Simulation summary

Compound	Space group	Case	Method	Result
GeSb2Se6	P2, monoclinic	no spin	r2SCAN+rVV10	calculated E_gap 0.25 eV
Nb5N4	P31m, trigonal	-	r2SCAN	average volume per atom 11.6 Å³ per atom
CrRh3O6	Pbca, orthorhombic	-	r2SCAN+U	net magnetization 0.00 μB/atom
CrHf2N2	I4/mmm	-	r2SCAN	calculated E_gap 0.00 eV
CoSc2VN4	P-1, triclinic	-	r2SCAN	density 5.37 g/cc; decomposition energy ΔE_d (compound minus competing phases) 99 meV atom⁻¹; cohesion energy 5.91 eV/atom
InSbSe3	P2_1/m, monoclinic	-	r2SCAN+rVV10	net magnetization 0.00 μB/atom
Zn8Fe2O11	P2, monoclinic	-	r2SCAN+U	site magnetic moment (max.) 3.79 Bohr magnetons; magnetisation μ_0M 0.00 T; ferromagnetic stabilization energy relative to the lowest competing magnetic order -232 meV per magnetic atom
SrSi6	Cmcm, orthorhombic	-	r2SCAN	net magnetization 0.00 μB/atom
Ni2InSb3	P2, monoclinic	-	r2SCAN+rVV10	net magnetization 0.00 μB/atom
RuRhInSb4	P2_1/c, monoclinic	-	r2SCAN+rVV10	density 8.94 g/cc; decomposition energy ΔE_d (compound minus competing phases) 172 meV atom⁻¹; cohesion energy 3.96 eV/atom; DOS at E_F 0.35 per eV per atom
ZrTi2Mn3	R3m	(10-11) surface	r2SCAN	γ_surf 1.89 J/m^2
CrSe	P4/nmm	(001) surface	r2SCAN+rVV10	γ_surf 0.23 J/m^2
Sn2MoO6	Cc, monoclinic	-	r2SCAN+U	average volume per atom 11.9 Å³ per atom
Sr2Al2Se5	C2/c, monoclinic	-	r2SCAN	average volume per atom 28.1 Å³ per atom
Ti2CrMn2C2	I4/mmm	-	PBEsol	density 6.22 g/cc; decomposition energy ΔE_d (compound minus competing phases) 70 meV atom⁻¹; DOS at E_F 0.43 per eV per atom
In2SiTe5	P-1	no spin	r2SCAN+rVV10	ΔH_f -0.25 eV/atom